Calculated properties

With DFT-LDA, we obtain for the point defect P_O (next to 2 Al) in AlYO3 (R3) (x_P = 8.33%) a total spin moment per cell of 1 μB and a largest on-site spin moment of 0.303 μB. Calculations on the point defect Mg_Ga (site 3 of 4) in Ga4Ag4S6TeSe (P1) (x_Mg = 12.5%) with r²SCAN0 (remark: doubtful) yield a total spin moment per cell of 0.000 μB and a largest on-site spin moment of 0.000 μB. With LAK, we obtain for a neutral In vacancy (site 2 of 2) in Sc3In2AlN6 (P4mm) (48-atom cell) a total spin moment per cell of 3 μB and a largest on-site spin moment of 0.309 μB. With DFT-LDA, we obtain for the point defect Ni_Li (4-fold site) in Li4NI (R-3m) (x_Ni = 25%) a total spin moment per cell of 1 μB and a largest on-site spin moment of 0.723 μB. Calculations on the point defect Se_N (site 3 of 4) in GeSi2N4 (P21/m) (sublattice concentration 1/16) with mBJ yield a total spin moment per cell of 1 μB and a largest on-site spin moment of 0.312 μB. With DFT-LDA, we obtain for the point defect Mn_Al (site 2 of 2) in Al2Ga3InN6 (P3m1) (sublattice concentration 1/6) a total spin moment per cell of 4 μB and a largest on-site spin moment of 3.345 μB. Calculations on the point defect Cu_Hf in monoclinic HfO2 (sublattice concentration 1/8) with PW91 yield a total spin moment per cell of 1.01 μB and a largest on-site spin moment of 0.376 μB. With DFT-LDA, we obtain for the point defect Cl_O (next to 2 Cr and 2 Mn) in CrMn2O4 (C2/c) (sublattice concentration 1/16) a total spin moment per cell of 9 μB and a largest on-site spin moment of 4.594 μB. With revPBE, we obtain for the point defect Vac_P× (site 2 of 3) in AlGa3P3As (R3m) (periodic cell with 32 atoms) (remark: doubtful) a total spin moment per cell of 0.120 μB and a largest on-site spin moment of 0.009 μB. With r²SCAN, we obtain for the point defect Ga_C in lonsdaleite (C) (sublattice concentration 1/72) (remark: doubtful: the moment doesn't fit the electron count, so bands are partly filled on this k-mesh) a total spin moment per cell of 0.556 μB and a largest on-site spin moment of 0.048 μB. Calculations on the point defect Ge_N in sinoite (Si2N2O) (sublattice concentration 1/16) with GGA-PBEsol yield a total spin moment per cell of 1 μB and a largest on-site spin moment of 0.347 μB. With GGA-PBEsol, we obtain for the point defect Ca_Y in GaScY2N4 (R-3m) (x_Ca = 25%) (remark: doubtful) a total spin moment per cell of 0.288 μB and a largest on-site spin moment of 0.088 μB. With GGA-PBE, we obtain for the point defect Vac_I× in NiMnCs2I6 (P-3m1) (periodic cell with 30 atoms) a total spin moment per cell of 9.998 μB and a largest on-site spin moment of 4.308 μB. Calculations on the point defect Vac_Al× (site 2 of 2) in ordered In0.5Al0.5N (P3m1) (periodic cell with 32 atoms) with GGA-PBEsol (remark: doubtful: the moment doesn't fit the electron count, so bands are partly filled on this k-mesh) yield a total spin moment per cell of 2.438 μB and a largest on-site spin moment of 0.418 μB. With PBE+D3(BJ), we obtain for Lu substituting for Ba in BaCaF4 (R-3m) (1 in 4) a total spin moment per cell of 0.998 μB and a largest on-site spin moment of 0.032 μB. Calculations on the point defect Cu_Zn (site 1 of 2) in Zn2CdMgO4 (Pm) (x_Cu = 25%) with GGA-PBE yield a total spin moment per cell of 1 μB and a largest on-site spin moment of 0.571 μB. Calculations on a neutral Si interstitial in open-framework Si (Si24) (Cmcm) (36-atom cell) with optB86b-vdW (remark: doubtful) yield a total spin moment per cell of 0.177 μB and a largest on-site spin moment of 0.024 μB. Calculations on the point defect Ge_Al (site 3 of 4) in kyanite (Al2SiO5) (sublattice concentration 1/8) with PBEsol+D3 (remark: doubtful) yield a total spin moment per cell of 0.500 μB and a largest on-site spin moment of 0.180 μB. Calculations on the point defect I_Se in hexagonal CdSe (x_I = 25%) with GGA-PBEsol (remark: doubtful) yield a total spin moment per cell of 0.009 μB and a largest on-site spin moment of 0.002 μB. With DFT-LDA, we obtain for the point defect Vac_Zr× in β-ZrNCl (periodic cell with 24 atoms) a total spin moment per cell of 2 μB and a largest on-site spin moment of 0.499 μB. Calculations on a neutral N vacancy (site 2 of 2) in β-Ge3N4 (P63/m) (28-atom cell) with GGA-PBE (remark: doubtful) yield a total spin moment per cell of 0.455 μB and a largest on-site spin moment of 0.035 μB. Calculations on a neutral Sc vacancy in MgScGaO4 (R3m) (28-atom cell) with DFT-LDA yield a total spin moment per cell of 3 μB and a largest on-site spin moment of 0.600 μB. With GGA-PBE, we obtain for the point defect Vac_N× (next to 3 Si and 1 Zn) in ZnSiN2 (R3m) (periodic cell with 28 atoms) a total spin moment per cell of 1 μB and a largest on-site spin moment of 0.088 μB. With LAK, we obtain for the point defect Vac_Al× in B3 AlAs (periodic cell with 32 atoms) a total spin moment per cell of 3.002 μB and a largest on-site spin moment of 0.293 μB.